Compound & Theory & Remark & Barrier to pass through the sheet from its physisorption well [eV] \\
\hline
one HF molecule on free-standing graphene with a four-atom hole (one C and its three neighbours) & RPBE-D3(0) on r2SCAN+rVV10 geometries & r2SCAN+rVV10 missed its lab check on the few such cases measured; assumes that the spin changes freely; partly strain, at r2SCAN+rVV10's lattice constant & 2.76 \\